Simulation summary

InGaZnO4 (amorphous, low density, 4.75 g/cm³), O atom (bonded to 2 In and 1 Zn; 3.23 Å from the defect) at an O vacancy (charge +2; the missing O was bonded to 3 In; nearest metals In at 2.3 Å, In at 2.5 Å, In at 2.7 Å, Ga at 3.2 Å and Ga at 3.6 Å) by HSE06 on r2SCAN geometries (remark: such values missed their lab check; a learned potential made the glass) => C_Q(¹⁷O) 6.13 MHz